First-principles data

a Si vacancy near the interface of pseudomorphic Si0.5Ge0.5 on Si(001), 7.5 Å into the Si from interface 1, at a site bonded to 4 Si by HSE (remark: one site in one model) => net spin moment, q = 0 0.00 Bohr magnetons, smallest Si-Si interatomic distance across the vacant site (charge state 0) 2.95 Å
HfO2 (Pca21), Si on Hf's site next to interstitial O, charge +1, spin 1/2, about C1 symmetry, nucleus: Si with 6 O at 1.72 to 1.89 Å, part of the defect, 1.81 Å from the atom with the most spin by DD-PBE0 on HSE06 geometries (remark: the electron may be partly the host's own) => atomic spin population (Voronoi partitioning) -0.005 electrons
TS for the homogeneous vapor-phase exchange of ligands that converts RuCl4 and Al(C2H5)3 into Ru(C2H5)Cl3 and Al(C2H5)2Cl, singlet PES by ωB97X-V => interatomic distance R(Al-Cl) of the incipient bond 2.67 Å, Al–Cl Mayer bond order (forming bond) 0.23
alpha-aluminum oxide, nearest-neighbor H_i–Zr_Al pair, q = -1, S = 1/2, approximately C1 symmetry by PBEsol on HSE06 geometries => spin population summed over all Al atoms 0.06 electrons, spin population summed over all H atoms 0.06 electrons, spin population summed over all O atoms 0.28 electrons, spin population summed over all Zr atoms 0.61 electrons
Ge(100)-(2×1):H with one H per dimer atom, etch step (*Ge)2(*GeH)GeBr + HCl(g) → (*Ge)2GeBrCl + *GeH2 (HCl breaking the Ge-Ge dimer bond), supercell cross-section 1.28 nm² by transition-state theory on r2SCAN+rVV10 (remark: this method missed its lab check on barriers; a lower path may exist) => decadic logarithm of the barrier-crossing frequency per vacant site in s⁻¹ from the gas at 1 Torr and 25 °C -17.0, decadic logarithm of the barrier-crossing frequency per vacant site in s⁻¹ from the gas at 1 Torr and 250 °C -8.3, decadic logarithm of the barrier-crossing frequency per vacant site in s⁻¹ from the gas at 1 Torr and 600 °C -3.6, log₁₀ of the surface reaction rate constant k (s⁻¹) from the adsorbed state at 25 °C -11.6, log₁₀ of the surface reaction rate constant k (s⁻¹) from the adsorbed state at 250 °C -1.4, log₁₀ of the surface reaction rate constant k (s⁻¹) from the adsorbed state at 600 °C 4.1
Al3Hf (I4/mmm), freestanding 1.11 nm (001) film, D0_22, 5-layer slab with Al termination on both sides, T = 300 K, transport along [010] by PBEsol on rescaled r2SCAN geometries (remark: not checked against measurements) => ballistic electrical conductance per unit width with a rigid -0.2 eV shift of the Fermi level 6.37 G₀/nm, ballistic electrical conductance per unit width with a rigid -0.1 eV shift of the Fermi level 6.34 G₀/nm, ballistic electrical conductance per unit width with a rigid +0.1 eV shift of the Fermi level 6.94 G₀/nm, ballistic electrical conductance per unit width with a rigid +0.2 eV shift of the Fermi level 6.11 G₀/nm
amorphous In-Ga-Zn-O (In:Ga:Zn = 1:3:6), O vacancy holding one H (charge 0; as H on metal; the missing O was bonded to 4 Zn; nearest metals Zn at 1.8 Å, Zn at 2.2 Å, Zn at 2.8 Å, Zn at 2.9 Å and In at 3.4 Å) by LAK on r2SCAN geometries (remark: not checked against measurements; a learned potential made the glass; it may ionize in a larger cell; this form is never the stable one in HSE06) => standard deviation of the full EPR spectrum due to In, Ga and H hyperfine splittings 697.8 mT, overall ESR hyperfine broadening from In, Ga and H nuclei (standard deviation σ, single dominant nucleus excluded) 6.7 mT, spin-density participation ratio normalised to a cell of about 150 atoms 0.034
the aqueous cleavage of the Si-Ge bond of SiH2(GeH3)-GeH3 (a cluster model of SiGe) by OH⁻, 4 further explicit waters, etchant at 1 mol/L, an alternative to the lowest path found, direct path with no adduct by ωB97M-V/SMD//B3LYP-D4 (remark: this method missed its lab check; ωB97M-V's barriers for Ge and SiGe are far above those from measured etch rates) => free energy of activation ΔG_act (25 °C, max. rise from reactants or any prior minimum) 56.6 kJ/mol
wurtzite GaN (P63mc), Fe on Ga's site next to O on N's site, charge +1, spin 5/2, about Cs symmetry, nucleus: Fe with 3 N at 1.94 Å and 1 O at 2.03 Å, part of the defect and with the most spin by HSE (remark: transition-metal guests' couplings missed their lab check; the orbital term is left out, and may be large) => ⁵⁷Fe Fermi contact coupling -13.9 MHz, axial component T of the ⁵⁷Fe hyperfine tensor (A∥ = a_iso + 2T) -0.09 MHz
GaMe3 adsorbed on hydroxylated MgO(111), with 13.1 bridging OH per nm², molecular adsorbate, areal density 1.09 nm⁻² by ωB97M-V//r2SCAN+rVV10 (remark: not checked against measurements) => E_ads (negative for stable adsorption) -1.07 eV
Si0.5Ge0.5(100)-(2×1) with one H on each dimer atom, then H replaced by Cl at 0.8 per nm², recoil ejection of SiCl from the surface, SiCl launched as a whole with 8.045 eV along the outward normal, its Si having 3 bonds to surface Ge and lying 1.94 Å below the outermost atom, 1.22 nm² surface cell, T = 0 K, single trajectory by r2SCAN molecular dynamics => force pulling the SiCl fragment back toward the surface at 10.32 fs 3.20 eV/Å, force pulling the SiCl fragment back toward the surface at 23.74 fs 4.16 eV/Å, force pulling the SiCl fragment back toward the surface at 36.56 fs 2.42 eV/Å, force pulling the SiCl fragment back toward the surface at 54.16 fs 1.66 eV/Å, force pulling the SiCl fragment back toward the surface at 73.96 fs 1.25 eV/Å, force pulling the SiCl fragment back toward the surface at 98.16 fs 0.86 eV/Å
hydroxylated α-cristobalite SiO2(101) (single silanols, 4.9 OH/nm²), band of the bend of CH bonded to two C and Hf (mixed with the C-C stretch of CH bonded to two C and Hf; the 4th highest in wavenumber of 6 such; 4 modes per cell) at the reacting site after the step O-H* + HfCp2Me2 → O-Hf(C5H5)2Me* + CH4, supercell cross-section 1.6 nm² by GGA-PBEsol (remark: not checked against measurements; the product may have lower forms; rough, from few k-points) => IIR per cell (in-plane, x + y) 48 km/mol
wurtzite zinc oxide (P63mc), Ru_Zn, defects of charge +2 at 1 × 10²⁰ cm⁻³, no scattering by free electrons or holes by r2SCAN + T-matrix and Boltzmann transport (remark: this method missed its lab check on dopants that give free carriers; the defect's scattering is probably a little low; the longest shear waves are probably too slow) => mean defect-induced phonon scattering rate at 0.5 THz 0.13 ns⁻¹, mean defect-induced phonon scattering rate at 1 THz 3.8 ns⁻¹
CH3CH(CH3)OH* → CH3CH(CH2)OH* + H* on acac-precovered Mo(110) (2.3 acac/nm²), 1.75 nm² cell, acac: acetylacetonate by optB88-vdW//rev-vdW-DF2 (remark: the same calculation in rev-vdW-DF2 missed its lab check on clean surfaces' barriers; the layer has a lower arrangement that the search missed; any barrier to entering the layer is left out) => transition-state energy referenced to the vapor-phase reactant 0.37 eV
rutile tin dioxide, Co_Sn, charge -1, spin 2, about D2h symmetry, nucleus: Sn with 6 O at 2.06 to 2.07 Å, 5.86 Å from the atom with the most spin, mean of 4 alike by r2SCAN on HSE06 geometries (remark: the isotropic part lacks core polarization) => Fermi contact term of the ¹¹⁹Sn hyperfine interaction 1.90 MHz, axial component b of the tin-119 hyperfine tensor (A∥ = A_iso + 2b) -0.15 MHz
(10-14) surface of MgCl2, reaction Mg* + 2 Cl* + 2 Hacnac(g) → Mg vacancy + Mg(acnac)2(g) + 2 HCl(g) (acnac = 4-iminopent-2-en-2-olate) at a top Mg atom (originally bonded to 5 Cl), 1.56 nm^2 surface supercell by ωB97M-V//r2SCAN+rVV10 (remark: r2SCAN+rVV10 missed its lab check on which materials etch) => overall reaction energy, normalized per atom removed 2.85 eV
cubic Y2O3 (Ia-3), F on O's site next to Hf on Y's site, charge -1, spin 1/2, on the Y site with 6 O at a mean 2.28 Å, about C1 symmetry, nucleus: Y with 5 O at 2.22 to 2.36 Å and 1 F at 2.32 Å, with the most spin by PBEsol on HSE06 geometries => atomic spin population (Voronoi partitioning) 0.193 electrons
Co(CH2CHCH2)(CO)3* → Co(CH2CHCH2)(CO)2* + CO* on the Co/Si-terminated CoSi(100) surface with 20.5 preadsorbed Co atoms/nm², cell cross-section 1.56 nm^2 by harmonic transition-state theory on RPBE//rev-vdW-DF2 (remark: may include the slab's own magnetism; the barrier may be far too high, as the top wasn't joined to the reactant; no saddle, as the path falls straight to the products; may be too fast, as any rise to the separated fragments isn't counted) => log10 γ at 300 °C, γ = reaction probability per gas-surface collision 0.0
zirconium carbide (Fm-3m), bismuth diffusion by exchange with a vacancy, replacing zirconium, with a zirconium-site vacancy as its partner by RPBE on r2SCAN geometries (remark: not checked against measurements; an upper bound; a lower path may be missing; activation energies built on it missed their lab check) => barrier to long-range 3D migration 5.68 eV, highest saddle-point energy for solute jumps, relative to the most stable solute–vacancy pair 4.30 eV
c-indium(III) oxide, nearest-neighbor v_In–Zr_In pair, charge -1, spin 1/2, on the In site with 6 O at a mean 2.18 Å and the In site with 6 O at a mean 2.19 Å, about C1 symmetry, nucleus: O with 4 In at 2.14 to 2.27 Å, 2.67 Å from the atom with the most spin by DD-PBE0 on HSE06 geometries (remark: this charge is never the stable one) => isotropic ¹⁷O HFCC -3.56 MHz, anisotropic part b of the ¹⁷O hyperfine interaction (A∥ = a_iso + 2b) -7.61 MHz, ¹⁷O nuclear quadrupole coupling e²Qq/h 1.66 MHz, atomic spin population (Voronoi partitioning) 0.039 electrons
bilayer of α-In2Se3-type Ga2Te3 (fourfold side down) in AbBcA CbBaC stacking, stacking written from the bottom layer up, anion sites capitalized by r2SCAN+rVV10 (remark: rough, as the gap is nearly or fully closed; a layer's own planes slip at some shifts, so it may keep its form only by symmetry) => d_int (distance between the layers' facing atomic planes) 3.431 Å, rigid-layer shear (C) mode frequency 11.2 cm⁻¹, layer-breathing mode (LBM) frequency for rigid layers 18.6 cm⁻¹
rearranged, initially bare monoclinic ZrO2(001) surface in which 5.6 O atoms per nm² have each been replaced by 2 Br, 1.07 nm^2 surface supercell by r2SCAN+rVV10 (remark: a rebuilt layer, which a real surface needn't reach) => valence band edge of the top half of the slab, referenced to the vacuum level -7.16 eV, lowest empty level of the top half of the slab, measured from vacuum -4.44 eV
low-density non-crystalline InGaZnO4 (mass density 5.24 g/cm³), hydroxyl's O at interstitial H (charge +1) by HSE06 ΔSCF on r2SCAN geometries (remark: a learned potential made the glass; without the cell's charged background, about 0.2 eV higher per unit of positive charge; some sites aren't minima in HSE06; some sites include a lasting rearrangement of the glass) => O 1s core-level shift (CLS) averaged over 36 sites and referenced to the mean O binding energy in the defect-free film 1.58 eV, shift in O 1s core-electron binding energy (ΔCEBE) from the O average of the film without defects, minimum of 36 sites 0.45 eV, ΔBE(O 1s) relative to the O mean in the defect-free film (max of 36 sites) 2.28 eV
β-Si3N4(0001) surface with 6.0 Cl atoms and 6.0 NH groups per nm², etch step (*N)2(*NH)SiCl + HF(g) + H2O(g) → (*N)(*NH)SiClF + *NH + H2O(g) (HF breaking the Si-N back bond (to *N), with H2O as the proton's relay), supercell cross-section 1.50 nm² by HSE06-D3(BJ)//r2SCAN+rVV10 (remark: one edge is a state of the slab's back) => theoretical Eg of the thin slab before reaction, surface states included 4.97 eV, highest occupied orbital energy of the initial slab on the absolute vacuum scale -7.06 eV, pre-reaction lowest unoccupied energy level of the slab with respect to vacuum -2.09 eV, theoretical thin-slab band gap including surface states after the reaction step and removal of any gaseous product 4.98 eV, vacuum-referenced energy of the slab's highest occupied state after reaction and desorption of any volatile product -7.13 eV, lowest unoccupied energy level of the slab relative to vacuum after the reaction step and removal of any gaseous product -2.15 eV
initially clean Nb(110) after adsorption of 26.1 F atoms per nm², removal of one surface atom as NbF5(g), 0.92 nm^2 surface supercell by RPBE//r2SCAN+rVV10 (remark: not checked against measurements; a rebuilt layer, which a real surface needn't reach; an upper bound) => removal energy at the easiest site found, with any ligands taken from the surface 0.03 eV
2H-aluminum nitride, nearest-neighbor Zn_Al–C_N pair, lowest-energy configuration for each charge state by HSE (remark: the pair may not be bound; not checked against measurements) => algebraically smallest eigenvalue of Pij, the elastic dipole tensor, in the -2 charge state with EF at the valence-band edge (positive if the crystal expands) -2.4 eV, P2 (principal elastic dipole components ordered P1 ≤ P2 ≤ P3, positive = expansive), q = -2, EF = E_VBM 20.3 eV, largest principal value of the elastic dipole tensor in charge state -2 with the Fermi level at the VBM (positive for lattice expansion) 20.3 eV
anatase TiO2 supercell of 12 formula units with 2 Zn and 4 Sb substituting for Ti, lowest arrangement found, stress-free, space group Cc, the ideal anatase cell's axes a ≤ b by DFT-LDA (remark: not checked against measurements) => length of lattice vector a 3.812 Å, unit-cell dimension b 3.826 Å, unit-cell dimension c 9.753 Å, V_cell/Z 35.56 Å³
Ga diffusion along the Σ11 [1-10] symmetric tilt boundary with a (113) boundary plane in fcc Cu by GGA-PBEsol (remark: the same calculation in r2SCAN missed its lab check) => segregation energy, E_seg, with respect to the most stable bulk site in Cu (negative for attraction) -0.12 eV
beta-gallium(III) oxide (C2/m), nearest-neighbor Zr_Ga–Ca_Ga pair, charge +1, spin 1/2, on the Ga site with 6 O at a mean 2.00 Å and the Ga site with 6 O at a mean 2.00 Å, about C1 symmetry, nucleus: O with 3 Ga at 1.86 to 1.95 Å, 2.74 Å from the atom with the most spin by r2SCAN on HSE06 geometries => ¹⁷O nuclear quadrupole coupling e²Qq/h 6.21 MHz, atomic spin population (Voronoi partitioning) 0.061 electrons
Pmc21 MgZnO2 doped with 2.6×10^21 cm^-3 F on O sites (6.25% substitution), ordered alloy, periodic array of neutral dopants, site beside 2 Mg and 2 Zn, at the undoped r2SCAN lattice, site symmetry m, no spin-orbit coupling by r²SCAN (remark: not checked against measurements; another form is close in energy, and other methods may prefer it) => valence band edge shift due to doping (lowest split component) -0.483 eV, share of the valence-band-edge spectral weight in the lowest split level 9 %, doping-induced shift of the second-lowest sublevel of the split valence band edge -0.073 eV, spectral weight of the second-lowest VBM-derived level 77 %
rutile TiO2 with 4 interstitial H and 1 Ti vacancy in 16 formula units, minimum-energy configuration among those tried, relaxed to σ = 0, SG P1, ideal rutile axes a ≤ b, one domain, 0 K, constant strain by r2SCAN+rVV10 with PBEsol's Born charges and ε∞ (remark: this method missed its lab check; the rutile cell can't hold a distortion that may lower it; functionals disagree over twofold along one direction; the cell is polar, so this may be a frozen ferroelectric's response; undoped rutile TiO2 comes out much too soft) => average static dielectric constant 209, static dielectric constant along a 180, static permittivity εb 175, total (ionic + electronic) dielectric constant in the c direction 272
an O vacancy with added 2 H near the interface of amorphous Al2O3 on amorphous SiO2, 5.2 Å into the amorphous Al2O3 from interface 1 by HSE (remark: one site in one model; the passivant doesn't stay bonded at the defect; includes a wider rearrangement of the stack; an unsure charge correction; this method missed its lab check) => ε(+4/+2) − E_VBM, a-Al2O3 2.36 eV